First-principles data

InZrSb2 in Amm2, #38, neutral zirconium-on-antimony antisite (5-fold site), 24-atom cell, chemical potentials of the pure elements by BLYP (remark: doubtful: it includes the strain energy of another functional's geometry) => E_f 1.57 eV
Mg2Ca6Sr in P4/mmm, #123, neutral calcium vacancy defect (site 2 of 3), 36-atom cell, chemical potentials of the pure elements by r2SCAN+SOC (remark: doubtful: it includes the strain energy of another functional's geometry) => E_f 1.11 eV
ordered Zr3Ga0.5Al0.5 in P-6m2, #187, neutral gallium-on-zirconium antisite (site 1 of 2), 48-atom cell, chemical potentials of the pure elements by r2SCAN+SOC => E_f -0.27 eV
Ta4IrCo in P4/mcc, neutral Ta vacancy, 24-atom cell, from the pure elements by PBEsol => E_f 3.68 eV
Ge6Si5C3 in Cm, neutral Si vacancy (site 5 of 5), 28-atom cell, from the pure elements by r2SCAN+SOC (remark: doubtful: it includes the strain energy of another functional's geometry) => E_f 1.96 eV
Al2Ga2PAs3 in Cm, #8, neutral gallium vacancy defect (site 3 of 3), 32-atom cell, chemical potentials of the pure elements by HSE06 (remark: doubtful: it includes the strain energy of another functional's geometry) => E_f 4.58 eV
In3NiPt2La3 in P31m, #157, neutral interstitial indium, 27-atom cell, chemical potentials of the pure elements by SevenNet-l3i5 (machine-learned potential) => E_f 2.21 eV
Zn5Ir6Ge in Cmmm, #65, neutral zinc vacancy defect (site 2 of 3), 36-atom cell, chemical potentials of the pure elements by HSE06 (remark: doubtful: it includes the strain energy of another functional's geometry) => E_f 3.50 eV